First-principles data

With HSE06, we obtain for C on O's site with added H near the interface of amorphous HfO2 on amorphous In3GaZn2O8 (2.5 Å into the amorphous In3GaZn2O8 from interface 1) (remark: one site in one model; includes a wider rearrangement of the stack; not checked against measurements) an energy released on binding a free H atom, with the defect in charge state +1 both before and after of 2.92 eV and an energy released on binding a free H atom, with the defect in charge state 0 both before and after of 2.89 eV. With HISS, we obtain for C on O's site with added H near the interface of amorphous SiO2 on amorphous InGaZnO4 (1.2 Å into the amorphous SiO2 from interface 1) (remark: one site in one model; includes a wider rearrangement of the stack; an unsure charge correction; the passivant doesn't stay bonded at the defect; the defect moves or rebonds away from this site; not checked against measurements) an energy released on binding a free H atom, with the defect in charge state +4 both before and after of 1.96 eV. Calculations on an N vacancy with added H near the interface of SiO2 on the polar faces of GaN (depth 3.9 Å in the GaN, Ga-polar (0001) face against SiO2, interface 1) with r2SCAN (remark: one site in one model; not checked against measurements) yield an energy released on binding a free H atom, with the defect in charge state +1 both before and after of 1.60 eV, an energy released on binding a free H atom, with the defect in charge state 0 both before and after of 2.47 eV and a BE w.r.t. free H atom (positive = bound, E_F at GaN CB edge) of 2.47 eV. Calculations on B on Ge's site with added H near the interface of GeO2 on Ge(001) (3.6 Å into the Ge from interface 1) with r2SCAN (remark: one site in one model; not checked against measurements) yield an energy released on binding a free H atom, with the defect in charge state -1 both before and after of 1.70 eV, an energy required to remove H as a free atom with E_F at the top of the Ge valence band of 1.96 eV, an E_b vs. free H atom (E_F at Ge midgap, positive if bound) of 1.83 eV and an energy required to remove H as a free atom with E_F at the bottom of the Ge conduction band of 1.70 eV. Calculations on O on N's site with added H near the interface of Al2O3 on GaN(0001) (depth 0.9 Å in the GaN, Ga-polar (0001) face against Al2O3, interface 1) with HSE06 (remark: one site in one model; not checked against measurements) yield an energy released on binding a free H atom, with the defect in charge state 0 both before and after of 2.34 eV, a H binding energy E_b (free-atom reference, E_F at the GaN VBM, positive = bound) of 3.88 eV, an energy gain on capture of a neutral H atom from vacuum (Fermi level at the centre of the GaN gap, positive if exothermic) of 2.27 eV and a BE w.r.t. free H atom (positive = bound, E_F at GaN CB edge) of 1.86 eV. With HSE06, we obtain for an O vacancy with added H near the interface of orthorhombic Hf0.5Zr0.5O2(100) on amorphous SiO2 (5.9 Å into the orthorhombic Hf0.5Zr0.5O2 from interface 1) (remark: one site in one model; not checked against measurements) an energy released on binding a free H atom, with the defect in charge state +1 both before and after of 3.66 eV, an energy released on binding a free H atom, with the defect in charge state 0 both before and after of 2.85 eV, an energy released on binding a free H atom, with the defect in charge state -1 both before and after of 3.06 eV, a binding energy (positive if bound) relative to a free H atom (Fermi level at mid-gap of orthorhombic Hf0.5Zr0.5O2) of 2.81 eV and a binding energy (positive if bound) relative to a free H atom (Fermi level at the CBM of orthorhombic Hf0.5Zr0.5O2) of 2.63 eV. With HISS, we obtain for C on Si's site with added H near the interface of nitrided SiO2 on 4H-SiC(11-20) (2.3 Å into the 4H-SiC from interface 1) (remark: one site in one model; not checked against measurements) an energy released on binding a free H atom, with the defect in charge state -1 both before and after of 3.35 eV and a BE w.r.t. free H atom (positive = bound, E_F at 4H-SiC CB edge) of 3.23 eV. With HISS, we obtain for defect complex of C_O and H near the interface of amorphous HfO2 on amorphous In2O3 (z = 2.3 Å into amorphous In2O3, with z = 0 at interface 1) (remark: one site in one model; includes a wider rearrangement of the stack; not checked against measurements) an energy released on binding a free H atom, with the defect in charge state +4 both before and after of 1.81 eV. With r2SCAN, we obtain for an interfacial N dangling bond backed by two Si and one Al, with H added, in Si3N4 on the polar faces of Al0.25Ga0.75N (1.1 Å on the a-Si3N4 side of interface 1, Al0.25Ga0.75N(0001) metal face) (remark: one site in one model; the carrier is trapped on other atoms nearby; a lower structure may be missing; not checked against measurements) an energy released on binding a free H atom, with the defect in charge state 0 both before and after of 4.14 eV and a H binding energy E_b (free-atom reference, E_F at the Al0.25Ga0.75N VBM, positive = bound) of 4.14 eV. Calculations on an N dangling bond plus added H (two Si back-bonds) near the Si3N4/GaN polar-face interfaces (interface 1, GaN (0001) (Ga face)/amorphous Si3N4, d = 2.7 Å into the Si3N4) with HISS (remark: one site in one model; the carrier is trapped on other atoms nearby; a lower structure may be missing; a form with H as a separate proton is probably lower; not checked against measurements) yield an energy released on binding a free H atom, with the defect in charge state 0 both before and after of 5.10 eV. With r2SCAN, we obtain for a Si vacancy–H complex near the Si3N4/Si(001) interface (z = 3.8 Å into Si, with z = 0 at interface 1) (remark: one site in one model; includes a wider rearrangement of the stack; the passivant doesn't stay bonded at the defect; its rebonding leaves an atom further out short of a bond; not checked against measurements) an energy released on binding a free H atom, with the defect in charge state +2 both before and after of 2.77 eV. With HSE06, we obtain for defect complex of C_O and H near the interface of amorphous HfO2 on amorphous InGaZnO4 (z = 6.7 Å into amorphous InGaZnO4, with z = 0 at interface 1) (remark: one site in one model; includes a wider rearrangement of the stack; an unsure charge correction; not checked against measurements) an E_b(H) at E_F = E_C of a-InGaZnO4 (vs. free H atom, E_b > 0 means bound) of 1.84 eV. Calculations on V_As with H added near the fully strained In0.5Ga0.5As/InP(001) interface (0.8 angstroms inside the In0.5Ga0.5As from interface 1) with r2SCAN (remark: one site in one model; its depth differs with its charge; not checked against measurements) yield an energy released on binding a free H atom, with the defect in charge state +2 both before and after of 3.00 eV.